## CsNiI<sub>3</sub> (P6<sub>3</sub>/mmc)
r²SCAN+rVV10 results
net moment: 0.00 μB/atom

## Co<sub>3</sub>NiCu<sub>3</sub>In (P-6m2)
DFT (PBE) results
net moment: 0.61 μB/atom

## Cu<sub>2</sub>VOF<sub>4</sub> (Cmcm)
DFT (r2SCAN) results
net moment: 0.12 μB/atom

## RhCo7 (Fmmm)
vdW-DF-cx results
net moment: 1.52 μB/atom

## NiBi2SnO6 (R3)
PBE+U results
net moment: 0.20 μB/atom

## HfVAsP (Imm2), on the lattice of TaVAsP
optB88-vdW results
net moment: 0.10 μB/atom

## RhCu (P-6m2)
DFT (PBE) results
net moment: 0.20 μB/atom

## LiMnO<sub>2</sub> (P-1)
hybrid DFT (HSE06) results
net moment: 0.00 μB/atom

## V2AsPO8 (I-4), on the lattice of Al2AsPO8
PBEsol+U results
net moment: 0.33 μB/atom

## BaVS<sub>3</sub> (P6<sub>3</sub>/mmc), on the lattice of BaHfS3
vdW-DF-cx results
net moment: 0.20 μB/atom

## VAlO<sub>3</sub> (R32)
LAK results
net moment: 0.40 μB/atom

## MnFe<sub>6</sub>Pt (Cmmm), at 4.5 GPa
DFT (PBE) results
net moment: 2.10 μB/atom

## PdRuOs<sub>4</sub> (Cmme)
DFT (r2SCAN) results
remark: doubtful
net moment: 0.57 μB/atom

## 1T-VTe<sub>2</sub> (P-3m1)
r²SCAN+rVV10 results
net moment: 0.43 μB/atom

## WVSe<sub>4</sub> (P-6m2), on the lattice of WMoSe4
DFT (r2SCAN) results
net moment: 0.17 μB/atom

## Na<sub>2</sub>Mn<sub>2</sub>AsBi (P4mm)
DFT (PBE) results
net moment: 1.32 μB/atom

## VFeBr6, sheet
RPBE results
net moment: 0.38 μB/atom

## CoCdCr<sub>4</sub>O<sub>8</sub> (F-43m), on the lattice of CoZnCr4O8
LDA+U results
net moment: 1.07 μB/atom

## FeCr<sub>2</sub>CSn (P4/mmm)
DFT (PBE) results
remark: doubtful
net moment: 0.72 μB/atom

## CoNi (R-3m)
DFT (PBEsol) results
net moment: 1.13 μB/atom
lab value: CoNi (Fm-3m): saturation moment per atom 1.2 μB (extrapolated to 0 K and infinite field, magnetic induction)

## LiAg2CrF6 (P21/c)
DFT (r2SCAN) results
net moment: 0.30 μB/atom

## Li2VF6 (P42/mnm)
PBE+U results
net moment: 0.11 μB/atom

## W3VS7Se (P3m1), +2% biaxial strain in the (0001) plane, other dimensions held
PBE+D3(BJ) results
net moment: 0.06 μB/atom

## IrCo<sub>2</sub>Ni (P4/mmm), at 12 GPa
DFT (PBEsol) results
net moment: 0.99 μB/atom

## FeLa<sub>2</sub>BiO<sub>6</sub> (R-3), -1.6% uniaxial strain along [1-100]
DFT (PBEsol) results
net moment: 0.50 μB/atom

## MnPt (P4/mmm)
rSCAN results
net moment: 0.00 μB/atom

## TiVO<sub>4</sub> (P-42<sub>1</sub>m), +3% uniaxial strain along [110], other dimensions held
DFT (PBEsol) results
net moment: 0.17 μB/atom

## BaMoS<sub>3</sub> (P6<sub>3</sub>/mmc)
DFT-LDA results
net moment: 0.24 μB/atom

## Fe4ZnB4Si (Cmmm), spins ferromagnetic
DFT (PBEsol) results
net moment: 0.47 μB/atom

## Mn<sub>2</sub>FeTe<sub>3</sub> (R-3c), at 2 GPa
revPBE results
net moment: 1.16 μB/atom

## VSeTe, isolated sheet
HSEsol results
net moment: 0.33 μB/atom

## Ba2CoMoO6 (Fm-3m), at 10 GPa
WC results
net moment: 0.30 μB/atom